- Zn3Sb2O6 (P21/c): LDA hole mass (harmonic mean over directions) 3.148 m_e
- LaZnGa3 (I4mm), substitutional Ge on the Ga site (5-fold site), 1/15 substitution: r2SCAN+SOC substitution energy 0.37 eV
- Ag3Sn2Sb2 (P-1): GGA-PBEsol (remark: doubtful: the cells may differ in a second way, such as a distortion that only some of them made, so their differences needn't come from the stated change) lattice constant a 4.524 Å, lattice constant b 6.816 Å, lattice constant c 6.931 Å, density 8.155 g/cm³, mean distance to the nearest neighbour 2.790 Å
- ordered Sb2Se0.5Te2.5 (P2/m): r2SCAN+D4 onset of strong absorption (10 per μm) 0.953 eV, reflectance at 589 nm 65.36 %, refractive index at 589 nm 5.379, extinction coefficient at 589 nm 4.627, refractive index at 193 nm 1.135, extinction coefficient at 193 nm 1.220